Simulation summary

Q: What does strained cells' stresses (r2SCAN) give for AgMg2GaSe4 (Pmn21) (temperature: 600, bands: hse06, carriers: electrons, doping: 19)?
A: The longitudinal modulus, as AMSET was given it is 76 GPa.

Q: What does strained cells' stresses (r2SCAN+rVV10) give for Sn4TeS3 (Pm) (temperature: 600, bands: hse06, carriers: electrons, doping: 19)?
A: The longitudinal modulus, as AMSET was given it is 58 GPa.

Q: What does strained cells' stresses (r2SCAN) give for half-Heusler TiPdSn?
A: The longitudinal modulus, as AMSET was given it is 201 GPa.

Q: What does strained cells' stresses (r2SCAN) give for Zn2Ge2SbAs3 (C2)?
A: The longitudinal modulus, as AMSET was given it is 118 GPa.

Task: estimate the strained cells' stresses (r2SCAN+rVV10) result for CaMgGeO4 (Pnma).
Answer: longitudinal modulus, as AMSET was given it 181 GPa

Task: estimate the strained cells' stresses (r2SCAN+rVV10) result for LiCuIn2Te4 (I-4).
Answer: longitudinal modulus, as AMSET was given it 60 GPa

Q: What does strained cells' stresses (r2SCAN+rVV10) give for Mg3HgS4 (P-43m)?
A: The longitudinal modulus, as AMSET was given it is 86 GPa.

Q: What does strained cells' stresses (r2SCAN) give for HgCd2S3 (Cc) (temperature: 300, bands: hse06, carriers: electrons, doping: 18)?
A: The longitudinal modulus, as AMSET was given it is 81 GPa.

Task: estimate the strained cells' stresses (r2SCAN) result for RuTeSe (P213).
Answer: longitudinal modulus, as AMSET was given it 251 GPa

Task: estimate the strained cells' stresses (r2SCAN) result for MgCd2O3 (Cmc21).
Answer: longitudinal modulus, as AMSET was given it 147 GPa

Q: What does strained cells' stresses (r2SCAN) give for Ba5In4Te4S7 (Imm2)?
A: The longitudinal modulus, as AMSET was given it is 55 GPa.

Q: What does strained cells' stresses (r2SCAN+rVV10) give for chalcopyrite copper gallium sulfide (temperature: 600, bands: hse06, carriers: electrons, doping: 19)?
A: The longitudinal modulus, as AMSET was given it is 142 GPa.

Task: estimate the strained cells' stresses (r2SCAN+rVV10) result for AgIn3P2Te2 (P-4m2).
Answer: longitudinal modulus, as AMSET was given it 83 GPa

Task: estimate the strained cells' stresses (r2SCAN+rVV10) result for SrBi2Te4 (R-3m) (temperature: 600, bands: hse06, carriers: electrons, doping: 19).
Answer: longitudinal modulus, as AMSET was given it 55 GPa

Q: What does strained cells' stresses (r2SCAN+rVV10) give for Ga4Te3 (Pnnm)?
A: The longitudinal modulus, as AMSET was given it is 69 GPa.

Q: What does strained cells' stresses (r2SCAN+rVV10) give for ε-InSe (P-6m2)?
A: The longitudinal modulus, as AMSET was given it is 48 GPa.

Task: estimate the strained cells' stresses (r2SCAN+rVV10) result for K2MgSnTe4 (I-42m).
Answer: longitudinal modulus, as AMSET was given it 39 GPa

Q: What does strained cells' stresses (r2SCAN) give for Ba2Zn2Sb2O (P63/mmc)?
A: The longitudinal modulus, as AMSET was given it is 94 GPa.

Task: estimate the strained cells' stresses (r2SCAN) result for chalcopyrite AgAlSe2 (I-42d).
Answer: longitudinal modulus, as AMSET was given it 83 GPa

Q: What does strained cells' stresses (r2SCAN+rVV10) give for Zn2Sn2Sb3P (C2) (temperature: 600, carriers: electrons, doping: 19)?
A: The longitudinal modulus, as AMSET was given it is 96 GPa.

Task: estimate the strained cells' stresses (r2SCAN) result for beta-NaSn.
Answer: longitudinal modulus, as AMSET was given it 35 GPa

Q: What does strained cells' stresses (r2SCAN+rVV10) give for Rb2Sn2O3 (I213)?
A: The longitudinal modulus, as AMSET was given it is 51 GPa.

Q: What does strained cells' stresses (r2SCAN+rVV10) give for Cd2TeSe (R3m)?
A: The longitudinal modulus, as AMSET was given it is 66 GPa.

Q: What does strained cells' stresses (r2SCAN+rVV10) give for carbon (C) (Immm)?
A: The longitudinal modulus, as AMSET was given it is 95 GPa.

Q: What does strained cells' stresses (r2SCAN+rVV10) give for Bi2O2S (Pnnm)?
A: The longitudinal modulus, as AMSET was given it is 102 GPa.

Q: What does strained cells' stresses (r2SCAN+rVV10) give for magnesium germanium arsenide (MgGeAs2) (I-42d)?
A: The longitudinal modulus, as AMSET was given it is 100 GPa.

Task: estimate the strained cells' stresses (r2SCAN+rVV10) result for CaSb2Te4 (R-3m).
Answer: longitudinal modulus, as AMSET was given it 59 GPa

Q: What does strained cells' stresses (r2SCAN) give for B (Pnnm)?
A: The longitudinal modulus, as AMSET was given it is 557 GPa.

Task: estimate the strained cells' stresses (r2SCAN+rVV10) result for PbSb2Te4 (R-3m) (temperature: 600, bands: hse06, carriers: holes, doping: 19).
Answer: longitudinal modulus, as AMSET was given it 62 GPa

Task: estimate the strained cells' stresses (r2SCAN+rVV10) result for MgCd2Te3 (Imm2) (temperature: 600, bands: hse06, carriers: electrons, doping: 19).
Answer: longitudinal modulus, as AMSET was given it 59 GPa

Task: estimate the strained cells' stresses (r2SCAN) result for Lu6UO12 (R-3).
Answer: longitudinal modulus, as AMSET was given it 239 GPa

Task: estimate the strained cells' stresses (r2SCAN+rVV10) result for Zn2SnGeP4 (I-4).
Answer: longitudinal modulus, as AMSET was given it 146 GPa